When tetragonal Al2NiRh (P4/mmm) is calculated with LDA, the density of states within about 0.2 eV of the Fermi level is 0.401 states/eV per atom and the mean Fermi velocity is 4.758 10⁵ m/s.